We ran rVV10 on a free-standing 2D crystal of BSe (R3m, rhombohedral) (4 layers) (remark: doubtful) and found that its ionization potential is 5.28 eV.
We ran DFT-PBEsol on Sc4Ir3Ag (R-3m, rhombohedral) and found that its elastic constant C33 is 245.7 GPa, its elastic constant C44 is 46.45 GPa, its Poisson's ratio (Hill average) is 0.354, its longitudinal speed of sound in a polycrystal is 4.561 km/s, its transverse speed of sound in a polycrystal is 2.167 km/s and its elastic Debye temperature is 282.9 K.
When AcFBrI (R3m) is calculated with r²SCAN+D3(BJ)+SOC, the energy of formation is -3.12 eV per atom.
We ran DFT-PBEsol on neutral hydrogen in an interstitial position in PdCu2 (I4/mmm, tetragonal) (27-atom cell) and found that its density of states within about 0.4 eV of the Fermi level is 0.295 states/eV per atom.
When a substitutional indium impurity at the magnesium site in BaMgAl3 (I-4m2, tetragonal) (1 in 9) is calculated with DFT (LDA) (remark: doubtful: it includes the strain energy of another functional's geometry), the substitution energy is -0.53 eV.
We ran DFT-r2SCAN on a substitutional carbon impurity at the nitrogen site in W2NCl8 (P-1, triclinic) (1 in 4) and found that its density of states within about 0.4 eV of the Fermi level is 0.416 states/eV per atom.
We ran DFT (LDA) on the (101) surface of Tl2SeI4 (I4/mmm) (11.7 Å film) (remark: doubtful: it includes the strain energy of another functional's geometry) and found that its surface energy is 0.11 J/m².
We ran DFT-PBEsol on a substitutional zinc impurity at the gallium site in ScCu9Ga2 (C2/m, monoclinic) (1 in 6) and found that its density of states within about 0.4 eV of the Fermi level is 0.468 states/eV per atom.
When BeZnSe2(100) (Pmn2_1, orthorhombic) (9.5 Å film) is calculated with DFT-HSE06, the electron affinity is 3.12 eV.
When Cs2SeF4Cl2 (I4/m, tetragonal) is calculated with HISS+SOC (remark: doubtful), the mean electron mass is 1.78 electron masses.
We ran HISS on SrVZnF6(11-20) (P312, trigonal) (10.8 Å film) and found that its electron affinity is 2.04 eV.
We ran HSE12 on a substitutional rubidium impurity at the potassium site in K2RuF2Cl4 (C2/m, monoclinic) (1 in 8) (remark: doubtful) and found that its calculated widest gap near the Fermi level is 2.861 eV.
We ran DFT (LDA) on NaAuO2(100) (Cmcm, orthorhombic) (5.4 Å film) (remark: doubtful: it includes the strain energy of another functional's geometry) and found that its surface energy is 0.38 J/m².
We ran DFT-PBEsol on MgPt2Al (I4/mmm, tetragonal) and found that its volume is 14.6 Å³ per atom.
We ran DFT-PBEsol on Ti3Sn (Pmmn, orthorhombic) and found that its density of states within about 0.4 eV of the Fermi level is 1.119 states/eV per atom.
We ran DFT-HSE06 on Nb substituting for V (site 2 of 3) in V5Pd (C2/m) (1 in 20) and found that its density of states within about 0.4 eV of the Fermi level is 0.668 states/eV per atom.